DFT results

## CH2CH2OH adsorbed on Ru(0001)
rev-vdW-DF2 results
d_min(C–Ru), adsorbate C to surface Ru: 2.18 Å
d_min(H–Ru), adsorbate H to surface Ru: 1.97 Å
d_min(O–Ru), adsorbate O to surface Ru: 2.21 Å
r_max(C–H), adsorbate-internal bonds: 1.16 Å
carbon–carbon bond length in the adsorbate: 1.52 Å
C–O bond length in the adsorbate: 1.46 Å